Simulation summary

crystal; space group; system; theory; ΔE_mix [meV per atom]; symmetric Margules parameter W [eV per shared site]; density [g cm⁻³]; relative volume of mixing ΔV_mix/V_Vegard [%]
LaIn₀.₅Sc₀.₅O₃; Pnma; substitutionally disordered alloy; r²SCAN; 1.1; 0.021; 6.47; 0.0